Computed values

tetragonal Y4Ga2N (I4/mmm) was studied in r²SCAN, where its Drude plasma frequency equals 2.22 eV, its rms electron group velocity at EF equals 3.20 ×10⁵ m/s, its λ × ρ0 equals 33.0 ×10⁻¹⁶ Ω m², its smallest principal plasma frequency equals 1.96 eV, its largest intraband plasma frequency equals 2.34 eV and its resistivity scaling figure of merit ρλ for the best axis equals 29.2 ×10⁻¹⁶ Ω m².
Within r²SCAN, cubic V6PtGa (Pm-3) is found to have a Drude plasma frequency of 2.54 eV, an rms electron group velocity at EF of 1.91 ×10⁵ m/s and a λ × ρ0 of 16.6 ×10⁻¹⁶ Ω m².
Within r²SCAN, tetragonal EuRuOsP2 (I-4m2) is found to have a Drude plasma frequency of 3.62 eV, an rms electron group velocity at EF of 4.48 ×10⁵ m/s, a λ × ρ0 of 17.9 ×10⁻¹⁶ Ω m², a smallest principal plasma frequency of 3.53 eV, a largest intraband plasma frequency of 3.80 eV and a resistivity scaling figure of merit ρλ for the best axis of 16.0 ×10⁻¹⁶ Ω m².
Am2Nb2O7 (Cmc21) was studied in r²SCAN, where its Drude plasma frequency equals 1.20 eV, its rms electron group velocity at EF equals 1.10 ×10⁵ m/s, its λ × ρ0 equals 59.8 ×10⁻¹⁶ Ω m², its smallest principal plasma frequency equals 0.16 eV, its largest intraband plasma frequency equals 1.95 eV and its resistivity scaling figure of merit ρλ for the best axis equals 31.9 ×10⁻¹⁶ Ω m².